| Formula | Space group | Case | Method | Remark | Result |
|---|---|---|---|---|---|
| 4H-carborundum | - | N-Cl pair (N_i–Cl_C), 4H polytype, charge -1, Cs symmetry, atom: the defect's N, with 3 Si and 1 Cl as neighbours | r²SCAN | further local modes may be missing | Einstein frequency along the stiffest axis (all other atoms fixed) 730 cm⁻¹; Einstein wavenumber along the intermediate principal axis (all other atoms fixed) 674 cm⁻¹; Einstein wavenumber along the softest principal axis (all other atoms fixed) 609 cm⁻¹ |
| quartz (silicon(IV) oxide) | No. 154 | O-Sn pair (O_i–Sn_Si), charge -2, C1 symmetry, atom: the defect's O, with 2 Si and 1 Sn as neighbours | PBEsol at r2SCAN's lattice | - | Einstein frequency along the stiffest axis (all other atoms fixed) 680 cm⁻¹ |
| monoclinic HfO2 | P21/c | Mg on Hf's site, charge -2, C1 symmetry, atom: the defect's Mg, with 7 O as neighbours | RPBE at r2SCAN's lattice | - | Einstein frequency along the stiffest axis (all other atoms fixed) 319 cm⁻¹ |